DFT results

compound, symmetry, system, method, remark, energy of substitution [eV]
LaYAl2O6, R32, "substitutional Pb on the Al site (PbAl), substituted fraction x = 1/8", PET-OMat-S (machine-learned potential), -, 8.4
low quartz (SiO2), -, "substitutional N on the O site (NO), substituted fraction x = 1/18", PBE+D3, doubtful: it includes the strain energy of another functional's geometry, 4.7
GaAlN2, P3m1, "C substituting for N (site 3 of 6), 1 in 24", r2SCAN meta-GGA, -, 5.0
TiAl3, C2/m, "substitutional Hf on the Ti site (HfTi), substituted fraction x = 1/6", PW91, doubtful: it includes the strain energy of another functional's geometry, 0.2
TaSiAs, P4/nmm, "Nb substituting for Ta, 1 in 8", r2SCAN meta-GGA, -, -0.3
BiSbSeTe2, Cm, "substitutional As on the Se site (AsSe) (3-fold site), substituted fraction x = 1/6", PBE+D3(BJ), doubtful, 0.9
PtPdSi2, P21/m, "Ge substituting for Si (site 1 of 2), under -3% of biaxial strain in the (010) plane (on the ordered crystal's own axes), 1 in 16", DFT (PBE), doubtful: it includes the strain energy of another functional's geometry, 0.5
W4S7Se, P3m1, "substitutional As on the S site (AsS) (site 7 of 7), substituted fraction x = 1/21", r2SCAN+D3(BJ), -, 2.2